Calculated properties

According to r²SCAN+rVV10, a surface Mo atom (bonded to 10 Mo, and to O of the adsorbate; level with the adsorbate-free surface's top heavy atom; one of 2 alike) beside reacted SO2 (split into 2 × O (on Mo) and S (on Mo)) on bare Mo(110) (coverage 0.89 per nm²) (remark: other products may be lower) has a shortest Mo–Mo bond of 2.65 angstrom, a maximum Mo–Mo bond length of 3.15 angstrom and a d(Mo–O_ads) of 1.99 angstrom.